DFT results

With rev-vdW-DF2 on r2SCAN+rVV10 geometries, we obtain for one H2 molecule on free-standing graphene with a divacancy (remark: r2SCAN+rVV10 missed its lab check on the few such cases measured; the molecule can also react with the sheet; partly strain, at r2SCAN+rVV10's lattice constant) a potential energy at the permeation saddle point relative to infinite gas–sheet separation of 4.33 eV and a permeation barrier from the physisorbed state of 4.39 eV. Calculations on one H2 molecule on a substrate-free single-layer h-BN nanosheet with a triangular N-centered tetravacancy lined by 6 O atoms in place of the original rim atoms with HSE06-D3(BJ) on r2SCAN+rVV10 geometries (remark: r2SCAN+rVV10 missed its lab check on the few such cases measured; partly strain, at r2SCAN+rVV10's lattice constant) yield a potential energy at the permeation saddle point relative to infinite gas–sheet separation of 0.248 eV and a permeation barrier from the physisorbed state of 0.33 eV.